DFT results

Sc₅Sn₂Sb (I4/mcm, no. 140), neutral Sb on the Sn site, supercell size: 32 atoms by r2SCAN meta-GGA => mean outward shift of the defect site's first shell of neighbours -0.002 Å, largest shift of a host atom 0.039 Å
Ta₂CoRu₃ (R3̄m, no. 166) by OFR2 (remark: doubtful: it includes the strain energy of another functional's geometry) => energy of mixing from TaCo2 and TaRu2 in the Fd-3m structure -12.44 meV/atom
Ag₂SO₃ (P2₁/c, no. 14), Bi substitutional on S, 1 in every 8 substituted by r2SCAN+rVV10 => net spin moment of the cell 0.993 μB, largest spin moment on one atom 0.150 μB
Co₂Pt₆Cu₅Ni₃ (C2, no. 5) by MACE-MPA-0 (machine-learned potential) (remark: doubtful: the cell and its end members may not have kept one structure) => energy of mixing from CoPt3Ni4 and CoPt3Cu4 in the Imm2 structure 1.113 meV/atom
In₂Te₅(I) by rVV10 => bulk modulus 21 GPa
ordered Ta₀.₅Nb₀.₅VO₃ (R3, no. 146), W substitutional on vanadium (site 1 of 2), 1 in every 8 substituted by DFT (PBEsol) => substitution energy 2.21 eV
AuCu2Sn4 (R-3m), (0001) surface, 8.9 Å film by DFT (PBEsol) => work function 4.36 eV
ordered Sr₀.₈Ca₀.₂O(110) surface (I4/m, no. 87), film thickness 22.6 Å by DFT (PBEsol) (remark: doubtful: two programs disagree under PBEsol) => electron affinity 1.04 eV
Sr₂Fe₂OSe₂F₂ (I4/mmm, no. 139), neutral Fe self-interstitial, supercell size: 36 atoms by r2SCAN+rVV10 => density of states within about 0.4 eV of the Fermi level 0.193 states/eV per atom, spin polarisation near the Fermi level -97.60 %, net spin moment of the cell 34 μB, largest spin moment on one atom 3.381 μB
Au₆Cu₅In(001) surface (P2/m, no. 10), film thickness 13.3 Å by HSE06 hybrid DFT (remark: doubtful: it includes the strain energy of another functional's geometry) => surface energy 1.09 J/m²
Hf₂TaS₅Te (Cm, no. 8), nanosheet, layer count 1 by HSE06+D3(BJ) => density of states within about 0.2 eV of the Fermi level 0.280 states/eV per atom
La₃Ni (Pnma, no. 62) by AM05 (remark: doubtful: it includes the strain energy of another functional's geometry) => formation energy -0.10 eV per atom; vs expt.: formation enthalpy -52.1 kJ/mol
NaHSe (Ama2), neutral Na vacancy, 24-atom cell, from the pure elements by DFT (PBEsol) => formation energy 3.34 eV
Zr₂MoGe₂(101) surface (P4/mbm, no. 127), film thickness 9.9 Å by optPBE-vdW => work function 3.95 eV
ScAlO₃ perovskite(100) surface (Pnma, no. 62), film thickness 10.4 Å by HISS => electron affinity 2.45 eV
La₄Ag₃Sn (I4/mmm, no. 139), Bi substitutional on Sn, 1 in every 4 substituted by HSE06 hybrid DFT => substitution energy -0.22 eV
TiRu₂Si, thin film exposing the (110) face, ca. 15 Å thick, outermost silicon exchanged for germanium by HSE06 hybrid DFT => calculated band gap 0.00 eV
Au₈Al(100) surface (C2/m, no. 12), film thickness 4.4 Å by MACE-MPA-0 (machine-learned potential) => surface energy 0.88 J/m²
Ti₂In (Cmcm, no. 63), Ga substitutional on In, 1 in every 12 substituted by r2SCAN meta-GGA => lattice constant a 3.126 Å, lattice constant b 14.50 Å, lattice constant c 4.815 Å, mean distance from the doped site to its 12 nearest neighbours 2.928 Å, change in volume per atom -1.046 %
Ta₃VCr₇Al (P3m1, no. 156), neutral vacancy on the Cr sublattice (site 1 of 3), supercell size: 36 atoms by HSE06 hybrid DFT => density of states within about 0.4 eV of the Fermi level 0.524 states/eV per atom
Sc6Ag5AuAl6 (P3) by HSE06 hybrid DFT => density of states within about 0.4 eV of the Fermi level 0.269 states/eV per atom, energy of mixing from ScAuAl and ScAgAl in the P-62c structure -4.748 meV/atom
ordered W₀.₅Mo₀.₅AsBr (P3m1, no. 156), neutral vacancy on the As sublattice (next to 3 W), relative to the pure elements, supercell of 24 atoms by r2SCAN+D3(BJ) => formation energy 3.00 eV
Mo₅B₂As (I4/mcm, no. 140) by r2SCAN meta-GGA => density of states within about 0.4 eV of the Fermi level 0.656 states/eV per atom, shear modulus (Hill average) 115.1 GPa, Young's modulus (Hill average) 302.4 GPa, elastic constant C11 448.1 GPa, elastic constant C12 173.0 GPa, elastic constant C13 220.2 GPa
ZrNi₂Ge₃ (I4/mmm, no. 139) by DFT-LDA => density of states within about 0.4 eV of the Fermi level 0.419 states/eV per atom